Relaxed structures from a DFT study of the etch step (*Ge)(*GeH)2Ge• + NF3(g) → (*Ge)(*GeH)2GeF + NF2(g) (the dangling bond taking F from NF3) on Ge(110), with one H on each top Ge atom

They can include metastable forms, forms that only their symmetry keeps from distorting, and reference structures, such as a clean host or a free molecule. Many lattices were held, and may come from another functional. Learned potentials proposed many of the starting structures, and made any amorphous part.

A slab (3 F, 60 Ge, 23 H and 1 N atoms, net moment 1 μB), relaxed in r2SCAN+rVV10 with the first 24 atoms held:
87
Lattice="11.9997 0 0 0 11.3135 0 0 0 30" pbc="T T F"
H 2 0.518 6
H 6 0.518 6
H 10 0.518 6
H 0 3.724 6
H 4 3.724 6
H 8 3.724 6
H 2 6.175 6
H 6 6.175 6
H 10 6.175 6
H 0 9.381 6
H 4 9.381 6
H 8 9.381 6
Ge 2 1.414 7.253
Ge 6 1.414 7.253
Ge 10 1.414 7.253
Ge 0 2.828 7.253
Ge 4 2.828 7.253
Ge 8 2.828 7.253
Ge 2 7.071 7.253
Ge 6 7.071 7.253
Ge 10 7.071 7.253
Ge 0 8.485 7.253
Ge 4 8.485 7.253
Ge 8 8.485 7.253
Ge 2.002 0.003 9.239
Ge 6 0 9.237
Ge 9.999 0.003 9.239
Ge 0 4.243 9.24
Ge 4 4.244 9.24
Ge 8 4.244 9.239
Ge 2 5.659 9.239
Ge 6 5.658 9.239
Ge 10.001 5.659 9.239
Ge 0 9.903 9.239
Ge 4.001 9.9 9.238
Ge 7.999 9.9 9.239
Ge 2.002 1.415 11.238
Ge 6.001 1.416 11.236
Ge 9.999 1.415 11.238
Ge 0 2.833 11.24
Ge 4.002 2.835 11.243
Ge 7.999 2.835 11.243
Ge 2.001 7.076 11.234
Ge 6 7.073 11.235
Ge 10 7.076 11.234
Ge 0.001 8.495 11.24
Ge 4.001 8.493 11.241
Ge 7.999 8.493 11.242
Ge 2.003 0.005 13.238
Ge 9.999 0.005 13.238
Ge 0.001 4.251 13.235
Ge 4.004 4.252 13.237
Ge 7.999 4.253 13.237
Ge 1.999 5.667 13.234
Ge 6.002 5.67 13.243
Ge 10.004 5.668 13.235
Ge 0.001 9.906 13.239
Ge 4.004 9.905 13.241
Ge 7.997 9.904 13.242
Ge 6.001 0.013 13.256
Ge 2.001 1.438 15.211
Ge 6.002 1.42 15.248
Ge 10.004 1.439 15.211
Ge 0.002 2.823 15.209
Ge 4.008 2.813 15.223
Ge 7.996 2.813 15.222
Ge 1.999 7.089 15.215
Ge 6 7.094 15.226
Ge 10.002 7.091 15.217
Ge 0.001 8.477 15.217
Ge 3.997 8.478 15.221
Ge 8.003 8.479 15.225
H 1.985 0.531 16.467
H 10.025 0.534 16.467
H 0.002 3.727 16.466
H 3.987 3.731 16.471
H 8.016 3.729 16.47
H 1.993 6.176 16.467
H 5.999 6.165 16.467
H 10.007 6.179 16.47
H 0.003 9.384 16.473
H 3.984 9.397 16.469
H 8.014 9.399 16.472
N 6.029 8.519 18.465
F 5.953 9.891 18.623
F 4.972 8.087 19.247
F 7.115 8.203 19.262

A slab (3 F, 60 Ge, 23 H and 1 N atoms, net moment 1 μB), relaxed in r2SCAN+rVV10 with the first 24 atoms held:
87
Lattice="11.9997 0 0 0 11.3135 0 0 0 30" pbc="T T F"
H 2 0.518 6
H 6 0.518 6
H 10 0.518 6
H 0 3.724 6
H 4 3.724 6
H 8 3.724 6
H 2 6.175 6
H 6 6.175 6
H 10 6.175 6
H 0 9.381 6
H 4 9.381 6
H 8 9.381 6
Ge 2 1.414 7.253
Ge 6 1.414 7.253
Ge 10 1.414 7.253
Ge 0 2.828 7.253
Ge 4 2.828 7.253
Ge 8 2.828 7.253
Ge 2 7.071 7.253
Ge 6 7.071 7.253
Ge 10 7.071 7.253
Ge 0 8.485 7.253
Ge 4 8.485 7.253
Ge 8 8.485 7.253
Ge 2.001 0 9.238
Ge 9.998 0 9.238
Ge 0 4.242 9.238
Ge 3.999 4.244 9.24
Ge 8 4.244 9.24
Ge 1.999 5.657 9.238
Ge 6 5.657 9.239
Ge 10.001 5.656 9.237
Ge 0 9.901 9.24
Ge 3.999 9.897 9.241
Ge 8 9.897 9.24
Ge 5.999 11.31 9.231
Ge 2.001 1.413 11.238
Ge 5.998 1.416 11.22
Ge 9.999 1.413 11.237
Ge 0.001 2.83 11.237
Ge 3.999 2.835 11.243
Ge 7.999 2.833 11.242
Ge 1.998 7.068 11.235
Ge 6 7.065 11.241
Ge 10.002 7.068 11.233
Ge 0 8.49 11.24
Ge 3.999 8.483 11.24
Ge 8.001 8.483 11.239
Ge 2 0.002 13.236
Ge 10 0.002 13.236
Ge 0.001 4.238 13.237
Ge 7.999 4.25 13.241
Ge 4 4.251 13.244
Ge 1.995 5.663 13.238
Ge 10.005 5.658 13.233
Ge 0 9.898 13.242
Ge 3.991 9.89 13.241
Ge 8.009 9.891 13.24
Ge 6 11.289 13.197
Ge 5.999 5.671 13.255
Ge 6.002 1.472 15.117
Ge 1.993 1.414 15.226
Ge 10.008 1.415 15.225
Ge 0.001 2.812 15.219
Ge 3.977 2.82 15.229
Ge 8.025 2.821 15.225
Ge 2.003 7.088 15.218
Ge 6 7.106 15.236
Ge 9.996 7.08 15.212
Ge 3.997 8.484 15.234
Ge 8.006 8.48 15.228
Ge 11.996 8.466 15.22
F 6.007 0.384 16.526
H 1.991 0.507 16.479
H 10.009 0.509 16.479
H 0.001 3.718 16.475
H 4.017 3.706 16.497
H 7.985 3.709 16.492
H 1.994 6.171 16.467
H 6.001 6.192 16.485
H 10.005 6.164 16.461
H 3.973 9.402 16.476
H 8.038 9.397 16.47
H 11.983 9.37 16.478
N 6.097 9.759 18.546
F 5.061 10.499 19.012
F 7.187 10.454 18.96

A slab (3 F, 60 Ge, 23 H and 1 N atoms, net moment 1 μB), relaxed in r2SCAN+rVV10 with the first 24 atoms held:
87
Lattice="11.9997 0 0 0 11.3135 0 0 0 30" pbc="T T F"
H 2 0.518 6
H 6 0.518 6
H 10 0.518 6
H 0 3.724 6
H 4 3.724 6
H 8 3.724 6
H 2 6.175 6
H 6 6.175 6
H 10 6.175 6
H 0 9.381 6
H 4 9.381 6
H 8 9.381 6
Ge 2 1.414 7.253
Ge 6 1.414 7.253
Ge 10 1.414 7.253
Ge 0 2.828 7.253
Ge 4 2.828 7.253
Ge 8 2.828 7.253
Ge 2 7.071 7.253
Ge 6 7.071 7.253
Ge 10 7.071 7.253
Ge 0 8.485 7.253
Ge 4 8.485 7.253
Ge 8 8.485 7.253
Ge 2.001 0.003 9.239
Ge 6.001 0.001 9.238
Ge 10 0.004 9.24
Ge 0.001 4.244 9.24
Ge 4 4.245 9.239
Ge 8.002 4.244 9.239
Ge 2 5.66 9.241
Ge 6.001 5.658 9.24
Ge 10.002 5.659 9.24
Ge 0 9.902 9.238
Ge 4.001 9.901 9.238
Ge 8.001 9.9 9.238
Ge 2.002 1.416 11.238
Ge 6.002 1.422 11.234
Ge 10.004 1.416 11.239
Ge 0.003 2.837 11.242
Ge 4.002 2.836 11.243
Ge 8.003 2.836 11.243
Ge 2.004 7.076 11.238
Ge 6.002 7.074 11.234
Ge 10.002 7.075 11.237
Ge 0.002 8.495 11.241
Ge 4.003 8.495 11.241
Ge 8.002 8.493 11.239
Ge 2.007 0.009 13.24
Ge 10.004 0.009 13.241
Ge 0.005 4.25 13.242
Ge 4.007 4.252 13.239
Ge 8.003 4.25 13.239
Ge 2.002 5.668 13.243
Ge 6.006 5.667 13.238
Ge 10.007 5.668 13.241
Ge 0.006 9.908 13.24
Ge 4.01 9.911 13.237
Ge 8.001 9.911 13.232
Ge 6.005 0.021 13.258
Ge 2.007 1.441 15.216
Ge 10.004 1.441 15.217
Ge 0.006 2.824 15.22
Ge 4.016 2.815 15.227
Ge 7.994 2.814 15.228
Ge 2.007 7.095 15.225
Ge 6.009 7.1 15.215
Ge 10.007 7.096 15.221
Ge 0.007 8.483 15.221
Ge 4.007 8.483 15.216
Ge 8.01 8.486 15.21
Ge 6.005 1.414 15.262
H 1.998 0.532 16.471
H 10.012 0.532 16.472
H 0.006 3.73 16.476
H 3.993 3.737 16.472
H 8.017 3.736 16.473
H 2.008 6.187 16.48
H 6.011 6.181 16.463
H 10.002 6.19 16.477
H 0.006 9.393 16.475
H 4.006 9.406 16.461
H 8.015 9.412 16.453
N 6.067 8.444 18.367
F 6.136 9.7 18.939
F 7.124 7.796 18.983
F 4.979 7.895 19.022

A slab (3 F, 60 Ge, 23 H and 1 N atoms, net moment 1 μB), relaxed in r2SCAN+rVV10 with the first 24 atoms held:
87
Lattice="11.9997 0 0 0 11.3135 0 0 0 30" pbc="T T F"
H 2 0.518 6
H 6 0.518 6
H 10 0.518 6
H 0 3.724 6
H 4 3.724 6
H 8 3.724 6
H 2 6.175 6
H 6 6.175 6
H 10 6.175 6
H 0 9.381 6
H 4 9.381 6
H 8 9.381 6
Ge 2 1.414 7.253
Ge 6 1.414 7.253
Ge 10 1.414 7.253
Ge 0 2.828 7.253
Ge 4 2.828 7.253
Ge 8 2.828 7.253
Ge 2 7.071 7.253
Ge 6 7.071 7.253
Ge 10 7.071 7.253
Ge 0 8.485 7.253
Ge 4 8.485 7.253
Ge 8 8.485 7.253
Ge 2 0.001 9.238
Ge 10.001 0.002 9.239
Ge 0 4.243 9.24
Ge 3.999 4.244 9.238
Ge 8 4.245 9.238
Ge 1.999 5.659 9.24
Ge 6 5.658 9.24
Ge 10.001 5.659 9.24
Ge 0 9.9 9.24
Ge 4 9.9 9.239
Ge 8.002 9.9 9.239
Ge 6.001 11.311 9.236
Ge 1.997 1.412 11.238
Ge 6 1.419 11.232
Ge 10.002 1.414 11.238
Ge 0 2.835 11.242
Ge 3.998 2.831 11.237
Ge 8.001 2.832 11.239
Ge 2.001 7.074 11.237
Ge 6.001 7.074 11.236
Ge 10 7.074 11.237
Ge 0 8.493 11.243
Ge 4 8.492 11.241
Ge 8.001 8.494 11.242
Ge 2.003 0.005 13.24
Ge 6.002 0.008 13.248
Ge 10.002 0.008 13.241
Ge 4.003 4.249 13.229
Ge 8.002 4.249 13.233
Ge 0.003 4.25 13.241
Ge 2 5.667 13.24
Ge 6.002 5.663 13.237
Ge 10.005 5.667 13.241
Ge 0.001 9.904 13.244
Ge 4.003 9.903 13.242
Ge 8.002 9.905 13.242
Ge 2.005 1.439 15.214
Ge 6.005 1.423 15.234
Ge 10.006 1.438 15.218
Ge 0.006 2.824 15.219
Ge 4.011 2.815 15.216
Ge 8 2.815 15.223
Ge 2.002 7.091 15.222
Ge 6.002 7.087 15.219
Ge 10 7.091 15.223
Ge 0.001 8.477 15.225
Ge 4.004 8.477 15.222
Ge 7.999 8.478 15.22
H 2.005 0.536 16.473
H 10.01 0.532 16.474
H 0.012 3.725 16.479
H 3.996 3.745 16.455
H 8.012 3.737 16.469
H 2.003 6.18 16.475
H 6.002 6.175 16.472
H 9.996 6.181 16.477
H 0.001 9.384 16.481
H 4.01 9.389 16.474
H 7.993 9.389 16.474
N 5.919 2.805 18.411
F 4.828 2.02 18.746
F 6.94 2.168 19.094
F 5.712 3.924 19.198

A slab (3 F, 60 Ge, 23 H and 1 N atoms, net moment 1 μB), relaxed in r2SCAN+rVV10 with the first 24 atoms held:
87
Lattice="11.9997 0 0 0 11.3135 0 0 0 30" pbc="T T F"
H 2 0.518 6
H 6 0.518 6
H 10 0.518 6
H 0 3.724 6
H 4 3.724 6
H 8 3.724 6
H 2 6.175 6
H 6 6.175 6
H 10 6.175 6
H 0 9.381 6
H 4 9.381 6
H 8 9.381 6
Ge 2 1.414 7.253
Ge 6 1.414 7.253
Ge 10 1.414 7.253
Ge 0 2.828 7.253
Ge 4 2.828 7.253
Ge 8 2.828 7.253
Ge 2 7.071 7.253
Ge 6 7.071 7.253
Ge 10 7.071 7.253
Ge 0 8.485 7.253
Ge 4 8.485 7.253
Ge 8 8.485 7.253
Ge 2 0.002 9.239
Ge 6 -0.001 9.236
Ge 9.999 0.003 9.239
Ge 0 4.244 9.239
Ge 4 4.245 9.239
Ge 8 4.245 9.239
Ge 1.999 5.659 9.24
Ge 6 5.659 9.241
Ge 10.001 5.659 9.24
Ge -0.001 9.901 9.239
Ge 3.999 9.9 9.238
Ge 8 9.9 9.239
Ge 1.999 1.415 11.236
Ge 6 1.42 11.232
Ge 10.001 1.415 11.238
Ge 0 2.837 11.241
Ge 3.999 2.834 11.24
Ge 8.001 2.834 11.242
Ge 2.001 7.074 11.236
Ge 6 7.074 11.237
Ge 9.999 7.074 11.236
Ge 0 8.494 11.242
Ge 3.999 8.493 11.241
Ge 8.001 8.493 11.243
Ge 2 0.01 13.238
Ge 5.999 0.008 13.247
Ge 9.999 0.009 13.24
Ge 4 4.246 13.237
Ge 0.001 4.251 13.24
Ge 7.998 4.252 13.236
Ge 1.998 5.667 13.24
Ge 5.997 5.664 13.24
Ge 10.003 5.669 13.241
Ge 0 9.907 13.241
Ge 3.999 9.907 13.239
Ge 7.998 9.907 13.24
Ge 1.997 1.436 15.218
Ge 6 1.418 15.235
Ge 10.001 1.441 15.216
Ge 0.001 2.826 15.219
Ge 4.007 2.811 15.228
Ge 7.991 2.813 15.223
Ge 2 7.094 15.221
Ge 5.998 7.094 15.219
Ge 10 7.095 15.22
Ge 0.001 8.482 15.222
Ge 3.999 8.482 15.219
Ge 7.999 8.481 15.22
H 1.983 0.519 16.465
H 10.01 0.532 16.47
H -0.001 3.731 16.475
H 4.002 3.739 16.469
H 7.998 3.73 16.473
H 2 6.186 16.476
H 5.996 6.184 16.473
H 10.002 6.186 16.475
H 0 9.388 16.478
H 4.002 9.397 16.47
H 7.996 9.392 16.474
F 4.23 0.353 18.51
N 4.389 1.715 18.7
F 3.074 2.135 18.821
F 4.818 1.764 20.014

A slab (3 F, 60 Ge, 23 H and 1 N atoms, net moment 1 μB), relaxed in r2SCAN+rVV10 with the first 24 atoms held:
87
Lattice="11.9997 0 0 0 11.3135 0 0 0 30" pbc="T T F"
H 2 0.518 6
H 6 0.518 6
H 10 0.518 6
H 0 3.724 6
H 4 3.724 6
H 8 3.724 6
H 2 6.175 6
H 6 6.175 6
H 10 6.175 6
H 0 9.381 6
H 4 9.381 6
H 8 9.381 6
Ge 2 1.414 7.253
Ge 6 1.414 7.253
Ge 10 1.414 7.253
Ge 0 2.828 7.253
Ge 4 2.828 7.253
Ge 8 2.828 7.253
Ge 2 7.071 7.253
Ge 6 7.071 7.253
Ge 10 7.071 7.253
Ge 0 8.485 7.253
Ge 4 8.485 7.253
Ge 8 8.485 7.253
Ge 2 0.003 9.24
Ge 6.001 -0.001 9.238
Ge 10 0.003 9.24
Ge -0.001 4.243 9.239
Ge 3.997 4.244 9.239
Ge 8.001 4.243 9.239
Ge 1.997 5.66 9.242
Ge 5.999 5.655 9.24
Ge 10.001 5.659 9.241
Ge 0 9.9 9.24
Ge 4 9.9 9.237
Ge 8.002 9.9 9.238
Ge 1.999 1.414 11.24
Ge 6.001 1.422 11.234
Ge 10.005 1.412 11.241
Ge 0.002 2.837 11.242
Ge 3.999 2.835 11.243
Ge 8.005 2.833 11.242
Ge 2.002 7.071 11.242
Ge 6.001 7.073 11.232
Ge 10.001 7.07 11.241
Ge 0.001 8.49 11.243
Ge 4 8.492 11.238
Ge 8.002 8.491 11.237
Ge 2.004 0.004 13.241
Ge 10.002 0.002 13.243
Ge 0.003 4.249 13.243
Ge 4.007 4.249 13.24
Ge 7.998 4.248 13.236
Ge 2.001 5.665 13.249
Ge 6.003 5.669 13.24
Ge 10.004 5.665 13.249
Ge 0.003 9.901 13.244
Ge 4.007 9.906 13.235
Ge 7.999 9.905 13.233
Ge 6.003 0.017 13.258
Ge 2.003 1.438 15.216
Ge 9.999 1.437 15.218
Ge 0 2.821 15.22
Ge 4.015 2.808 15.228
Ge 7.987 2.808 15.224
Ge 2.004 7.094 15.23
Ge 6.005 7.099 15.219
Ge 10.003 7.091 15.231
Ge 0.003 8.479 15.229
Ge 4.003 8.484 15.218
Ge 8.007 8.484 15.217
Ge 6.001 1.404 15.265
H 1.996 0.534 16.475
H 10.005 0.534 16.477
H 0.001 3.725 16.478
H 3.998 3.73 16.473
H 8.005 3.732 16.47
H 2.011 6.188 16.488
H 6.005 6.173 16.462
H 10 6.186 16.489
H 0.003 9.391 16.482
H 4.005 9.416 16.458
H 8.007 9.415 16.456
N 6.012 8.416 18.362
F 4.896 7.838 18.944
F 6.003 9.677 18.929
F 7.04 7.8 19.054
